First-principles data

zircon-type bismuth vanadate, (1 0 0)-oriented surface, slab thickness = 11.0 Å; LDA; ionization potential (IP) 7.7 eV
SnPd8Pt2 [C2/m, #12], (0 0 1)-oriented surface, slab thickness = 5.9 Å; PBEsol; mean density of states in a window of roughly ±0.2 eV centred on EF 1.457 states/eV per atom
Ba4SbAsH2 [Imma, #74]; HSE06; directionally averaged hole effective mass (harmonic mean) 0.408 m0; mixing energy relative to Ba2SbH and Ba2AsH in the P4/nmm structure 8.550 meV per atom
LaPd4Sn6 [I-42m], (001) surface, 5.0 Å film; r2SCAN+D3(BJ); work function Φ 4.4 eV
ordered Zr0.5Ti0.5CoNi6 [I4/mmm, #139]; BEEF-vdW; total magnetic moment per atom 0.4 μB per atom
TiK2S3 [C2/c, #15], V(S)^× defect (3-fold site), vs. pure elements, 24 atoms/cell; r²SCAN; formation energy E_f 3.4 eV
ordered TaWS0.5Se3.5 [Pm, #6], Sc(W) defect (next to 2 S and 4 Se), 1 out of 8; r2SCAN+rVV10; mean density of states in a window of roughly ±0.4 eV centred on EF 0.382 states/eV per atom
KRhTe2 [R-3m]; HSE06; calculated largest spacing between adjacent energy levels near the Fermi level 0.995 eV; calculated HOMO-LUMO energy gap ΔEHL 0.995 eV
AgFeY3 [P2_1/m, #11], (0 1 0)-oriented surface, slab thickness = 3.8 Å; HSE06; calculated energy gap 0.0 eV
AgCo4Nb [F-43m, #216]; AM05; total magnetic moment per atom 0.5 μB per atom
indium vanadate-I, Ga(In) defect (site 2 of 2), 1 out of 4; PBEsol; substitution energy E_sub -0.2 eV
In8AuPd6 [R-3, #148], (11-20)-oriented surface, slab thickness = 7.8 Å; r²SCAN; surface energy σ 1.1 J/m²
MnSn [P6/mmm], (10-10) surface, 7.7 Å film; PBEsol; work function Φ 4.2 eV
TiPdSi [Pnma], Pt substituting for Pd, 1 in 8; GAM; substitution energy E_sub -0.5 eV
IrAsTe [P2_13, #198], (0 0 1)-oriented surface, slab thickness = 9.2 Å; r²SCAN; surface energy σ 1.1 J/m²
YScB4 [P6/mmm], neutral Y vacancy, 24-atom cell, from the pure elements; TM (remark: doubtful: it includes the strain energy of another functional's geometry); formation energy E_f 4.7 eV
CuMgNaF6 [P312, #149]; HISS; total magnetic moment per atom 0.2 μB per atom
IrRaNaH6 [F-43m, #216]; PET-MAD-S 1.6 (machine-learned potential) (remark: without LO-TO splitting); ω_max(Γ) 1983 cm-1
Al3ZnBa [I-4m2, #119], (1 0 0)-oriented surface, slab thickness = 13.4 Å; r²SCAN; calculated energy gap 0.0 eV
MgCN2 (magnesium cyanamide) [P6_3/mmc, #194]; WC (remark: doubtful: it includes the strain energy of another functional's geometry); formation energy per atom -0.7 eV/atom [measured: MgCN2 (R-3m): formation enthalpy -61 kcal/mol (298 K)]
In4Ag2PdLa [R-3m, #166]; AM05 (remark: doubtful: it includes the strain energy of another functional's geometry); formation energy per atom -0.3 eV/atom
SnInI3 [R-3, #148]; MACE-MPA-0 (machine-learned potential) (remark: without LO-TO splitting); ω_max(Γ) 115 cm-1
NiIr2Sc3 [P-3m1, #164], Pd(Ir) defect (site 2 of 3), 1 out of 12; OFR2; mean density of states in a window of roughly ±0.4 eV centred on EF 0.507 states/eV per atom
Ga2ZnY [P4/mmm, #123], V(Zn)^× defect, vs. pure elements, 32 atoms/cell; r²SCAN; formation energy E_f 1.0 eV
MnGe2 [I4/mcm], (101) surface, 13.2 Å film; HSE06; total magnetic moment per atom 1.1 μB per atom
L12 YPd3 [Pm-3m], (111) surface, 9.4 Å film; PBEsol; mean density of states in a window of roughly ±0.2 eV centred on EF 0.506 states/eV per atom
ordered GaP0.25As0.25Sb0.5 [Pmm2, #25], Ga(P)^× defect, supercell size: 32 atoms; HSE06; calculated HOMO-LUMO energy gap ΔEHL 0.000 eV; maximum local spin moment 0.000 μ_B
MoRuNi, (010) film, about 8 Å thick (on the ordered crystal's own axes), with Ir for the outermost Ni; LDA; calculated energy gap 0.0 eV
ordered Cd0.2Zn0.8S0.4Te0.6 [Cm, #8]; HSE06; calculated largest spacing between adjacent energy levels near the Fermi level 1.381 eV; calculated HOMO-LUMO energy gap ΔEHL 1.381 eV
NiGe4 [P4/nbm]; WC; calculated energy gap 0.0 eV
ordered RbCd0.5Zn0.5F3 [Fm-3m, #225], Hg(Cd) defect, 1 out of 4; r2SCAN-L; strong-absorption edge at α = 10 × 10⁴ cm⁻¹ 4.712 eV; optical reflectivity at a wavelength of 589 nm 5.170 %; refractive index n (λ = 589 nm) 1.589; imaginary part of the refractive index at 589 nm 0.000; refractive index n (λ = 193 nm) 1.617; imaginary part of the refractive index at 193 nm 0.580
V3Ti [Cmcm, #63], (0 0 1)-oriented surface, slab thickness = 10.5 Å; HSEsol; mean density of states in a window of roughly ±0.2 eV centred on EF 0.948 states/eV per atom